Simulation summary

Within LDA, Ba2AlTaO6 (space group Fm-3m) (at 8 GPa) is found to have a lowest optical phonon at the zone centre (negative if imaginary) of 150.1 cm⁻¹, a mean electronic relative permittivity of 4.728, a long-wavelength refractive index (mean over directions) of 2.174 and a birefringence (extraordinary less ordinary index) of 0.000.
Within PET-OMAD-S (machine-learned potential), Mg3Hg2SSe4 (space group R3m) is found to have a lowest optical phonon at the zone centre (negative if imaginary) of 17.99 cm⁻¹.
Rb2SnZn2Te4 (space group C2/m, monoclinic) was studied in GGA-PBEsol, where its lowest optical phonon at the zone centre (negative if imaginary) equals 40.03 cm⁻¹.
Within HSE, TaMoSi (space group P-62m) is found to have a lowest optical phonon at the zone centre (negative if imaginary) of 96.44 cm⁻¹.
Ge4Te4SSe3 (space group Cm, monoclinic) was studied in rVV10, where its lowest optical phonon at the zone centre (negative if imaginary) equals -28.05 cm⁻¹.
LiTaTe2 (space group P63/mmc, hexagonal) was studied in optB88-vdW, where its lowest optical phonon at the zone centre (negative if imaginary) equals 31.41 cm⁻¹.
Within r2SCAN+D3(BJ), HfN2O6F2 (space group P-3m1, trigonal) is found to have a lowest optical phonon at the zone centre (negative if imaginary) of -114.6 cm⁻¹.
Within GGA-PBEsol, Rb2KIrO6 (space group Fm-3m, cubic) is found to have a lowest optical phonon at the zone centre (negative if imaginary) of -51.62 cm⁻¹, an onset of strong absorption (10 per μm) of 1.345 eV, a reflectance at 589 nm of 64.95 %, a refractive index at 589 nm of 1.452, an extinction coefficient at 589 nm of 3.249 and a refractive index at 193 nm of 2.682.
Hf2TiSe3Te3 (space group P3m1, trigonal) (+4.5% uniaxial strain along [11-20], other dimensions held) was studied in r2SCAN+D3(BJ), where its lowest optical phonon at the zone centre (negative if imaginary) equals 15.42 cm⁻¹.
SrGa2Se2Te2 (space group Cccm) was studied in PET-OMAD-S (machine-learned potential), where its lowest optical phonon at the zone centre (negative if imaginary) equals 36.28 cm⁻¹, its mean lattice thermal conductivity at 300 K equals 1.249 W/(m K) and its mean lattice thermal conductivity at 300 K with a single isotope of each element equals 1.263 W/(m K).
CaScAu2Ga2 (space group P-3m1) was studied in r²SCAN, where its lowest optical phonon at the zone centre (negative if imaginary) equals 65.73 cm⁻¹.
NbIr2Cu (space group I4/mmm, tetragonal) was studied in PET-OMat-S (machine-learned potential), where its lowest optical phonon at the zone centre (negative if imaginary) equals 129.2 cm⁻¹.
ZrCdGa2 (space group P4/mmm) was studied in HSE, where its lowest optical phonon at the zone centre (negative if imaginary) equals 115.2 cm⁻¹.
Within r²SCAN, Sc2GaN3 (space group I4/mmm, tetragonal) (-1% biaxial strain in the (001) plane) is found to have a lowest optical phonon at the zone centre (negative if imaginary) of 70.85 cm⁻¹.
Ag6Si (space group C2/m, monoclinic) was studied in GGA-PBEsol, where its lowest optical phonon at the zone centre (negative if imaginary) equals 75.09 cm⁻¹.
Within PET-MAD-S 1.6 (machine-learned potential), CaAuN (space group P42/mmc, tetragonal) is found to have a lowest optical phonon at the zone centre (negative if imaginary) of -148.2 cm⁻¹.
MgBeAsH (space group P3m1) was studied in HSE12, where its lowest optical phonon at the zone centre (negative if imaginary) equals 117.3 cm⁻¹.
WSiC2 (space group Pmc21, orthorhombic) was studied in SevenNet-0 (machine-learned potential), where its lowest optical phonon at the zone centre (negative if imaginary) equals 89.05 cm⁻¹.
Within GGA-PBEsol, RbNaLiSb (space group R3m) is found to have a lowest optical phonon at the zone centre (negative if imaginary) of 55.61 cm⁻¹, a mean lattice thermal conductivity at 300 K of 1.180 W/(m K), a lattice thermal conductivity across the c axis at 300 K of 1.465 W/(m K), a lattice thermal conductivity along the c axis at 300 K of 0.610 W/(m K) and a mean lattice thermal conductivity at 300 K with a single isotope of each element of 1.193 W/(m K).
Rh5Pt (space group P4/mmm, tetragonal) was studied in r²SCAN, where its lowest optical phonon at the zone centre (negative if imaginary) equals 84.27 cm⁻¹.
Within vdW-DF3-opt2, LaAuCdSb2 (space group P3m1) is found to have a lowest optical phonon at the zone centre (negative if imaginary) of 48.84 cm⁻¹.
Within GGA-PBEsol, PbCdSnS3 (space group P3m1, trigonal) (-0.75% biaxial strain in the (0001) plane) is found to have a lowest optical phonon at the zone centre (negative if imaginary) of 55.73 cm⁻¹.
Mo2TaSi3 (space group Amm2, orthorhombic) was studied in SevenNet-l3i5 (machine-learned potential), where its lowest optical phonon at the zone centre (negative if imaginary) equals -96.47 cm⁻¹.
La2O2Se (space group I4/mmm) (-1% biaxial strain in the (001) plane) was studied in r²SCAN, where its lowest optical phonon at the zone centre (negative if imaginary) equals 78.90 cm⁻¹, its mean lattice thermal conductivity at 300 K equals 10.19 W/(m K), its lattice thermal conductivity across the c axis at 300 K equals 12.64 W/(m K), its lattice thermal conductivity along the c axis at 300 K equals 5.282 W/(m K) and its mean lattice thermal conductivity at 300 K with a single isotope of each element equals 10.40 W/(m K).